amorphous InGaZnO4 (cooled at 3 K/ps), Ga atom (neighbours O at 1.84, 1.87 and 1.89 Å; H at 1.52 Å; nearest metal Zn at 2.97 Å; 1.52 Å from the defect) at an O vacancy with one H 3.7 Å away (charge -1; as H on metal; the missing O was bonded to 1 In, 1 Ga and 2 Zn; the metals nearest to the vacant site are Ga at 1.2 Å, Ga at 1.7 Å, Ga at 2.8 Å, Zn at 3.0 Å and In at 3.3 Å)
functional: HSE06 on r²SCAN geometries
remark: such values missed their lab check; a learned potential made the glass; it may ionize in a larger cell; metals trap two of the electrons, and in HSE06 such forms are almost never as stable as charge +1
C_Q (e²qQ/h) of ⁷¹Ga: -29.0 MHz
asymmetry parameter η of the electric field gradient tensor: 0.84

amorphous InGaO_x (In/Ga = 2/1), Ga atom (bonded to 4 O; 2.77 Å from the defect) at an O vacancy with one H 2.6 Å away (charge -1; as H on metal; the missing O was bonded to 3 In and 1 Ga; the metals nearest to the vacant site are In at 1.7 Å, Ga at 2.2 Å, In at 2.2 Å, Ga at 2.5 Å and Ga at 3.5 Å)
functional: HSE06 on r²SCAN geometries
remark: such values missed their lab check; a learned potential made the glass; metals trap two of the electrons, and in HSE06 such forms are almost never as stable as charge +1; the sign means little, as η is near 1
C_Q (e²qQ/h) of ⁷¹Ga: -15.3 MHz

amorphous InGaO_x (In/Ga = 1/1), Ga atom (bonded to 5 O at 1.82 to 2.10 Å), defect-free, quenched sample 6
functional: r²SCAN with semicore states
remark: such values missed their lab check; a learned potential made the glass
C_Q (e²qQ/h) of ⁷¹Ga: -17.6 MHz

In-Ga-Zn oxide (amorphous, 1:2:1 metal atomic ratio), Ga atom (bonded to 4 O; 3.05 Å from the defect) at an O vacancy (charge +2; the missing O was bonded to 1 In and 2 Ga; nearest metals Ga at 2.0 Å, In at 2.4 Å, Ga at 3.0 Å, Ga at 3.1 Å and Ga at 3.2 Å)
functional: r2SCAN meta-GGA
remark: such values missed their lab check; a learned potential made the glass
C_Q (e²qQ/h) of ⁷¹Ga: 20.6 MHz
asymmetry parameter η of the electric field gradient tensor: 0.67

amorphous InGaO_x (In/Ga = 1/5), Ga atom (neighbours O at 1.86, 1.89, 1.92 and 2.04 Å; H at 1.82 Å; nearest metal Ga at 3.05 Å; 1.82 Å from the defect) at an O vacancy holding one H (charge -1; as H on metal; the missing O was bonded to 3 Ga; nearest metals Ga at 1.9 Å, Ga at 2.1 Å, Ga at 2.2 Å, Ga at 3.2 Å and Ga at 3.3 Å)
functional: HSE06 on r²SCAN geometries
remark: such values missed their lab check; a learned potential made the glass; metals trap two of the electrons, and in HSE06 such forms are almost never as stable as charge +1
C_Q (e²qQ/h) of ⁷¹Ga: -17.9 MHz
asymmetry parameter η of the electric field gradient tensor: 0.71

amorphous Ga-Zn oxide (Ga:Zn = 1:2), Ga atom (neighbours O at 1.82, 1.82 and 1.91 Å; H at 1.58 Å; nearest metal Zn at 2.59 Å; 1.58 Å from the defect) at an O vacancy holding one H (charge -1; as H on metal; the missing O was bonded to 1 Ga and 3 Zn; nearest metals Zn at 1.7 Å, Ga at 1.9 Å, Zn at 1.9 Å, Zn at 2.0 Å and Zn at 3.5 Å)
functional: r2SCAN meta-GGA
remark: such values missed their lab check; a learned potential made the glass; it may ionize in a larger cell; metals trap two of the electrons, and in HSE06 such forms are almost never as stable as charge +1
C_Q (e²qQ/h) of ⁷¹Ga: 21.9 MHz
asymmetry parameter η of the electric field gradient tensor: 0.70

amorphous GaZnO_x (Ga/Zn = 5/1), Ga atom (bonded to 5 O; 2.68 Å from the defect) at interstitial H (charge -1; as a hydroxyl; nearest metals Ga at 2.5 Å, Zn at 2.6 Å, Ga at 2.7 Å, Zn at 2.8 Å and Ga at 3.0 Å)
functional: r2SCAN meta-GGA
remark: such values missed their lab check; a learned potential made the glass; metals trap two of the electrons
C_Q (e²qQ/h) of ⁷¹Ga: -18.6 MHz
asymmetry parameter η of the electric field gradient tensor: 0.72

amorphous GaZnO_x (Ga/Zn = 2/1), Ga atom (with a share of the trapped electrons; neighbours O at 1.89, 1.91 and 1.94 Å; nearest metal Ga at 2.72 Å; 1.71 Å from the defect) at an O vacancy (charge 0; the missing O was bonded to 2 Ga and 1 Zn; nearest metals Ga at 1.5 Å, Ga at 1.7 Å, Zn at 2.6 Å, Zn at 3.2 Å and Ga at 3.6 Å)
functional: HSE06 on r²SCAN geometries
remark: such values missed their lab check; a learned potential made the glass; the sign means little, as η is near 1
C_Q (e²qQ/h) of ⁷¹Ga: 17.4 MHz
asymmetry parameter η of the electric field gradient tensor: 0.84

In-Ga-Zn oxide (amorphous, 1:4:1 metal atomic ratio), Ga atom (bonded to 4 O; 3.02 Å from the defect) at interstitial H (charge +1; as a hydroxyl; nearest metals Ga at 2.3 Å, Ga at 2.4 Å, Ga at 2.7 Å, Ga at 3.0 Å and Ga at 3.0 Å)
functional: HSE06 on r²SCAN geometries
remark: such values missed their lab check; a learned potential made the glass
C_Q (e²qQ/h) of ⁷¹Ga: 12.5 MHz

a-Ga₂O₃, Ga atom (bonded to 5 O; 3.83 Å from the defect) at an O vacancy (charge +2; the missing O was bonded to 3 Ga; nearest metals Ga at 1.7 Å, Ga at 2.0 Å, Ga at 2.8 Å, Ga at 3.3 Å and Ga at 3.3 Å)
functional: r2SCAN meta-GGA
remark: such values missed their lab check; a learned potential made the glass; includes a lasting rearrangement of the glass; the sign means little, as η is near 1
C_Q (e²qQ/h) of ⁷¹Ga: -16.6 MHz
asymmetry parameter η of the electric field gradient tensor: 0.90

In-Ga-Zn oxide (amorphous, 3:2:1 metal atomic ratio), Ga atom (bonded to 4 O; 3.38 Å from the defect) at an O vacancy holding one H (charge +1; as H on metal; the missing O was bonded to 2 In and 1 Ga; nearest metals In at 1.9 Å, In at 2.1 Å, Ga at 2.7 Å, Ga at 3.1 Å and Ga at 3.4 Å)
functional: r2SCAN meta-GGA
remark: such values missed their lab check; a learned potential made the glass; the sign means little, as η is near 1
C_Q (e²qQ/h) of ⁷¹Ga: 19.7 MHz
asymmetry parameter η of the electric field gradient tensor: 0.93

amorphous InGaO_x (In/Ga = 1/2), Ga atom (bonded to 4 O; to 5 O without the defect; 2.45 Å from the defect) at an O vacancy (charge 0; the missing O was bonded to 3 Ga; nearest metals Ga at 1.5 Å, Ga at 1.5 Å, Ga at 2.4 Å, Ga at 3.0 Å and Ga at 3.0 Å)
functional: HSE06 on r²SCAN geometries
remark: such values missed their lab check; a learned potential made the glass
C_Q (e²qQ/h) of ⁷¹Ga: 24.2 MHz

In-Ga-Zn oxide (amorphous, 1:3:6 metal atomic ratio), Ga atom (with a share of the trapped electrons; neighbours O at 1.88, 1.88 and 1.93 Å; nearest metal Zn at 2.52 Å; 1.69 Å from the defect) at an O vacancy holding one H (charge -1; as H on metal; the missing O was bonded to 1 Ga and 3 Zn; nearest metals Zn at 1.5 Å, Ga at 1.7 Å, Zn at 2.0 Å, Zn at 2.3 Å and Ga at 3.4 Å)
functional: HSE06 on r²SCAN geometries
remark: such values missed their lab check; a learned potential made the glass; metals trap two of the electrons, and in HSE06 such forms are almost never as stable as charge +1
C_Q (e²qQ/h) of ⁷¹Ga: 15.7 MHz
asymmetry parameter η of the electric field gradient tensor: 0.48

amorphous In-Ga-Zn oxide (In:Ga:Zn = 2:3:1), Ga atom (bonded to 4 O; 3.86 Å from the defect) at interstitial H (charge +1; as a hydroxyl; nearest metals Zn at 2.3 Å, Ga at 2.6 Å, In at 2.6 Å, In at 2.7 Å and Ga at 2.9 Å)
functional: LAK on r²SCAN geometries
remark: such values missed their lab check; a learned potential made the glass
C_Q (e²qQ/h) of ⁷¹Ga: 10.1 MHz

In-Ga-Zn oxide (amorphous, 3:1:1 metal atomic ratio), Ga atom (bonded to 5 O at 1.91 to 1.97 Å), defect-free, quenched sample 8
functional: LAK on r²SCAN geometries
remark: such values missed their lab check; a learned potential made the glass
C_Q (e²qQ/h) of ⁷¹Ga: 19.6 MHz

amorphous InGaO_x (In/Ga = 3/1), Ga atom (bonded to 4 O; 3.20 Å from the defect) at an O vacancy holding one H (charge -1; as H on metal; the missing O was bonded to 3 In and 1 Ga; nearest metals Ga at 1.7 Å, In at 1.9 Å, In at 2.4 Å, In at 2.5 Å and In at 3.6 Å)
functional: HSE06 on r²SCAN geometries
remark: such values missed their lab check; a learned potential made the glass; it may ionize in a larger cell; metals trap two of the electrons, and in HSE06 such forms are almost never as stable as charge +1; the sign means little, as η is near 1
C_Q (e²qQ/h) of ⁷¹Ga: -20.5 MHz

In-Ga-Zn oxide (amorphous, 1:3:2 metal atomic ratio), Ga atom (bonded to 4 O; 3.08 Å from the defect) at an O vacancy holding two H (charge 0; as two H on metals; the missing O was bonded to 2 Ga and 2 Zn; nearest metals Zn at 1.9 Å, Ga at 2.0 Å, Ga at 2.1 Å, Zn at 2.4 Å and Zn at 3.4 Å)
functional: HSE06 on r²SCAN geometries
remark: such values missed their lab check; a learned potential made the glass
C_Q (e²qQ/h) of ⁷¹Ga: 14.9 MHz